Simulation summary

## a-SiO2 (4.1 OH/nm²), MoCl5 adsorbed on a full inhibitor layer of 1,2,4-triazole (bound by triazole + OH* → C2H2N3* + H2O; 3.4 per nm²), 1.45 nm² supercell
r2SCAN+rVV10 results
remark: not checked against measurements; one patch of a glass that a learned potential made; the slab has a lower form
E_ads of the molecule (negative = bound): -1.51 eV

## W(110) (clean surface), tetrakis(dimethylamido)hafnium adsorbed on a full inhibitor layer of hexanethiol (bound by HexSH → C6H13S* + ½ H2; 6.1 per nm²), 1.48 nm² supercell
optB88-vdW//r2SCAN+rVV10 results
remark: not checked against measurements
E_ads of the molecule (negative = bound): -0.57 eV